DFT results

At the PBEsol + spin-orbit coupling + Landauer transport level, the Σ99 (771)[1-10] symmetric tilt grain boundary in fcc Ir (remark: the same calculation in r2SCAN missed its lab check; may not be converged) shows a RA of 0.454 fΩ m², a mean electron reflectivity of 46.6 % and a ballistic Landauer conductance per unit area of 1.027 ×10¹⁵ S/m².